compound, space group, theory, remark, result
MoWCa2O8, "C2, no. 5", PET-MAD-S 1.6+D3(BJ) (machine-learned potential), -, bulk modulus B 78 GPa
Ta3GeS4O, "P-6m2, no. 187", DFT-PBEsol, doubtful: it includes the strain energy of another functional's geometry, formation enthalpy -0.46 eV per atom